Computed values

(100)-oriented monoclinic AsSSi surface (space group No. 12) / r2SCAN+rVV10 / surface energy 0.16 J/m2
MnFe7 (space group I4/mmm), (101) surface / DFT (r2SCAN) / surface energy 2.35 J/m2
cubic Mg$_6$O$_8$Si (space group No. 225) / derived from r2SCAN and from diffusion Monte Carlo on cohesion (with LDA's fixed nodes) / volumetric cohesive energy E$_{coh}$/V calculated with diffusion QMC 0.565 eV/Å³
(311)-oriented cubic MoZn$_7$ surface (space group No. 225) / DFT (r2SCAN) / surface energy 1.35 J/m2